{"compound": "CdMgZn2Se2Te2", "space_group": "Cmm2", "method": "PBEsol", "remark": "doubtful: it includes the strain energy of another functional's geometry", "excess enthalpy over a mechanical mixture of Cmm2 CdZn3Se2Te2 and Cmm2 CdMg3Se2Te2 [meV/atom]": 6.225}